Computed values

1. clean Cu(111) vs. SiOCH modelled as methylated a-SiO₂ with 2.8 Si-CH₃/nm² and 1.4 OH/nm², initial uptake of RuO4 after the inhibitor pyridine (100 Pa; a full layer wherever it stays), precursor gas at 10 Pa: transition-state theory on r2SCAN+rVV10 (no better than guessing on published processes) (remark: this method missed its lab check on sticking probabilities; first steps on ideal surfaces, not a film's selectivity; one patch of a glass that a learned potential made; the slab may have a lower form; this approach missed its lab check on selectivity; uptake on Cu(111) is rough; uptake on SiOCH may be too low) base-10 logarithm of the uptake rate on Cu(111) relative to SiOCH at 150 °C 13.2, base-10 logarithm of the uptake rate on Cu(111) relative to SiOCH at 250 °C 11.5, base-10 logarithm of the uptake rate on Cu(111) relative to SiOCH at 350 °C 10.2